First-principles data

DFT (PBEsol) run on spinel Dy₂MgS₄ finished: theoretical density = 4.70 g/cm³, decomposition energy (negative if stable) = 61 meV per atom; vs measured: Dy2MgS4 (MnY2S4 type, Cmc21): density 5.26 g/cm³ (X-ray)
r2SCAN meta-GGA run on SrTiCu (P4/nmm) finished: volume per atom = 26 Å³/atom
r²SCAN+rVV10 run on cubic Au₂Sn₂O₃ (I2₁3) finished: formation energy per atom = -0.7 eV/atom
r2SCAN meta-GGA run on monoclinic Al₂Si₂O₇ (C2/m), (110) face finished: surface energy σ = 0.8 J/m^2
r²SCAN+U run on rhombohedral FeInO₃ (R3m) finished: largest site-resolved magnetic moment = 3.83 μB, magnetisation μ_0M = 0.00 T, energy by which FM order is favored over the best competing order = -198 meV per magnetic atom
r2SCAN meta-GGA run on orthorhombic SrIn₂GeO₆ (Ibca) finished: magnetic moment per atom = 0.0 μB/atom
r2SCAN meta-GGA run on hexagonal TiCu₃Au₂ (P6₃/mmc) finished: theoretical density = 12.07 g/cm³, decomposition energy (negative if stable) = 168 meV per atom, atomisation energy per atom = 3.95 eV/atom, N(E_F) = 0.50 per eV per atom
r2SCAN meta-GGA run on rhombohedral Hf₃CN (R3m) finished: magnetic moment per atom = 0.0 μB/atom
r2SCAN meta-GGA run on trigonal ZnNbN (P3m1) finished: volume per atom = 13 Å³/atom
r2SCAN meta-GGA run on Ba3SrCu2Se4 (P1), no spin finished: calculated band-gap energy = 0.0 eV
r2SCAN meta-GGA run on Fe4Ni2Pt (Cmmm) finished: magnetic moment per atom = 1.9 μB/atom
HSE06 hybrid DFT run on orthorhombic Sr₅GeSb₂ (Pnma) finished: calculated lowest direct bandgap = 0.86 eV
r²SCAN+rVV10 run on monoclinic Cr₂GeTe₃ (P2₁/m) finished: volume per atom = 25 Å³/atom
r²SCAN+U+rVV10 run on monoclinic BiMnF₆ (P2₁/m) finished: volume per atom = 13 Å³/atom
r²SCAN+rVV10 run on KAgMnTe2 (P4/nmm), (105) surface finished: surface energy σ = 0.3 J/m^2
r²SCAN+rVV10 run on AgGaSnO2 (P1) finished: volume per atom = 14 Å³/atom
r2SCAN meta-GGA run on Ba2ReCO3 (Immm) finished: theoretical density = 7.87 g/cm³, decomposition energy (negative if stable) = 364 meV per atom, atomisation energy per atom = 5.68 eV/atom, N(E_F) = 0.25 per eV per atom
r2SCAN meta-GGA run on FeGe2 (P4/mmm) finished: volume per atom = 15 Å³/atom
r²SCAN+rVV10 run on PbFCl-type strontium fluoride iodide, (001) face finished: ionisation energy = 7.0 eV
r2SCAN meta-GGA run on rhombohedral HfNbFe₃Al (R3m) finished: calculated band-gap energy = 0.0 eV
r²SCAN+U run on trigonal HgNi₆O₇ (P3̄m1), (011̄3) face finished: surface energy σ = 1.1 J/m^2
r2SCAN meta-GGA run on tetragonal YNb₂Al₄ (I4/mmm), (103) face finished: surface energy σ = 1.9 J/m^2
HSE06 hybrid DFT run on hexagonal MoP₂S₂ (P6₃/mmc) finished: calculated lowest direct bandgap = 2.01 eV
r2SCAN meta-GGA run on triclinic KCN (potassium cyanide) (P1) finished: theoretical density = 1.97 g/cm³, decomposition energy (negative if stable) = 133 meV per atom, atomisation energy per atom = 4.78 eV/atom; vs measured: KCN (cubic, Fm-3m): density 1.52 g/cm³ (298 K)
PET-OMat, harmonic, on a structure that the potential relaxed and DFT didn't run on orthorhombic BaTi₄Cu₂ (Cmmm) finished: lowest Γ-point optical phonon frequency from a machine-learned potential (negative if imaginary) = 6 cm^-1, maximum phonon frequency at Γ from a machine-learned interatomic potential (no NAC) = 288 cm^-1, lowest cell-doubling zone-boundary phonon frequency (MLIP, imaginary modes shown as negative) = 2 cm^-1, largest imaginary phonon frequency from a machine-learning potential (given as negative, 0 if none) = 0 cm^-1, MLIP maximum phonon frequency = 288 cm^-1, average phonon frequency from a machine-learning interatomic potential = 162 cm^-1
r²SCAN+rVV10 run on rhombohedral Bi₂InTe₃ (R3̄m) finished: theoretical density = 7.02 g/cm³, decomposition energy (negative if stable) = 42 meV per atom, atomisation energy per atom = 2.80 eV/atom, N(E_F) = 0.12 per eV per atom
r2SCAN meta-GGA run on Ga2RuO5 (C2/c) finished: formation energy per atom = -1.7 eV/atom
r2SCAN meta-GGA run on orthorhombic Sr₃Tm₂Si₅ (Immm) finished: volume per atom = 26 Å³/atom
r2SCAN meta-GGA run on hexagonal CaNi₂ (P6/mmm), (112̄3) face, non-spin-polarized finished: surface energy σ = 1.2 J/m^2
r²SCAN+rVV10 run on monoclinic LaCo₂As₃ (C2/c) finished: theoretical density = 7.69 g/cm³, decomposition energy (negative if stable) = 90 meV per atom, atomisation energy per atom = 4.57 eV/atom, N(E_F) = 0.51 per eV per atom
r²SCAN+D4 run on hexagonal Bi2Ge2Te5 (P-3m1) finished: magnetic moment per atom = 0.0 μB/atom
r²SCAN+rVV10 run on orthorhombic Ba₃SbAs (Pnma) finished: modulus of rigidity (G) = 11 GPa, modulus of elasticity = 29 GPa